| Crystal | Space group | Functional | Result |
|---|---|---|---|
| triclinic C10H17NO3S | P-1 | r²SCAN+rVV10 | hole mass 6° off the (010) normal 11 m_0; mh* (5° from c) 23 m_0 |
| Cu4ZrSe4 | I-42m | DFT (r2SCAN) | ab-plane hole mass 1.4 m_0; effective mass of holes in the c direction 1.9 m_0 |
| rhombohedral Ca2LaPaO6 | R3 | DFT (r2SCAN) | ab-plane hole mass 3.2 m_0; effective mass of holes in the c direction 3.2 m_0 |
| tetragonal Rb2WI2Br4 | I4/mmm | r²SCAN+U+rVV10 | ab-plane hole mass 3.2 m_0; effective mass of holes in the c direction 1.1 m_0 |
| triclinic CrV(P2O7)2 | P1 | r²SCAN+U | m* of holes at 7° from the a-axis 2.5 m_0; mh* at 3° from [01−1] 3.3 m_0 |
| monoclinic Cu2CdSiTeSe3 | Cm | DFT (r2SCAN) | mh* (∥ b) 0.46 m_0; effective hole mass along a direction tilted 20° from the normal to the a–b plane 0.70 m_0; m* of holes at 20° from the a-axis 1.6 m_0 |
| monoclinic Sr2PuNbO6 | C2/m | DFT (r2SCAN) | valence-band hole effective mass at an angle of 18° to the reciprocal axis a* 6.1 m_0; mh* (∥ b) 12 m_0; mh* (18° from c) 12 m_0 |
| trigonal KW3Cl9 | P-31m | r²SCAN+U | ab-plane hole mass 7.3 m_0; effective mass of holes in the c direction 4.9 m_0 |
| rhombohedral Cm2H4Te | R-3m | DFT (r2SCAN) | ab-plane hole mass 0.54 m_0; effective mass of holes in the c direction 1.2 m_0 |
| monoclinic NaCrTi2O6 | C2/c | r²SCAN+U | mh* (2° from c) 12 m_0 |
| monoclinic Rb3ScPu2Te6 | C2/m | r²SCAN+rVV10 | mh* (∥ b) 0.32 m_0; m* of holes at 6° from the a-axis 0.92 m_0; effective hole mass along a direction tilted 6° from the normal to the a–b plane 4.7 m_0 |
| trigonal CsVIO6 | P312 | DFT (r2SCAN) | ab-plane hole mass 2.9 m_0 |
| triclinic C15H13F2NO4 | P-1 | r²SCAN+rVV10 | mh* (∥ b) 2.5 m_0 |
| MnSc2SnO6 | R3 | r²SCAN+U | ab-plane hole mass 12 m_0; effective mass of holes in the c direction 4.2 m_0 |
| tetragonal CoMnFeO4 | P4122 | r²SCAN+U | ab-plane hole mass 3.3 m_0; effective mass of holes in the c direction 0.86 m_0 |
| monoclinic Sr6ZnIr2O12 | C2/m | DFT (r2SCAN) | mh* (∥ b) 5.9 m_0; mh* at 13° from [10−1] 6.6 m_0; effective hole mass along a direction tilted 30° from the normal to the a–b plane 13 m_0 |